Computed values

In<sub>16</sub>Ag<sub>16</sub>PSe<sub>15</sub>S<sub>15</sub>At (P1, no. 1) was studied in r2SCAN, from the elastic constants, where its longitudinal sound speed of a polycrystal equals 3.63 km/s, its shear sound speed of a polycrystal equals 1.61 km/s and its Debye temperature from the elastic constants equals 180 K.